{"compound": "Ca2FeO3", "space_group": "P-3m1", "method": "DFT-PBEsol", "remark": "without LO-TO splitting", "highest zone-center phonon frequency [cm⁻¹]": 494}